Simulation summary

## pair of H atoms in an O vacancy of amorphous InGaZnO4 (cooling rate 270 K/ps), site-averaged
HSE06 + transition-state theory with r²SCAN prefactors results
remark: a learned potential made the glass; not checked against measurements; in r2SCAN it would probably ionise first at some sites; a larger cell would probably lower r2SCAN's barrier at some sites
log10 of the rate per second for two metal-bound H converting to H2, lowest-barrier path, charge 0, at 100 °C: -7.7
log10 of the rate per second for two metal-bound H converting to H2, lowest-barrier path, charge 0, at 250 °C: -1.6
log10 of the rate per second for two metal-bound H converting to H2, lowest-barrier path, charge 0, at 400 °C: 1.8

## a-In-Ga-Zn-O (In:Ga:Zn = 1:1:2) containing an H_i defect, site-averaged
HSE06 + transition-state theory with r²SCAN prefactors results
remark: a learned potential made the glass; not checked against measurements; in r2SCAN it would probably ionise first at some sites
log10 rate constant (s⁻¹) at 100 °C for M–H → M′–H transfer over the lowest barrier, q = -1: 2.8

## a-In-Y-O (In:Y = 5:1) containing an H_i defect, site-averaged
HSE06 + transition-state theory with r²SCAN prefactors results
remark: a learned potential made the glass; not checked against measurements; only 4 of 12 sites gave a value; a larger cell would probably lower r2SCAN's barrier at some sites
lg(k/s⁻¹) at 100 °C of the lowest-barrier reaction turning metal-bound H into hydroxyl, q = -1: 0.4
lg(k/s⁻¹) at 250 °C of the lowest-barrier reaction turning metal-bound H into hydroxyl, q = -1: 4.1
lg(k/s⁻¹) at 400 °C of the lowest-barrier reaction turning metal-bound H into hydroxyl, q = -1: 6.2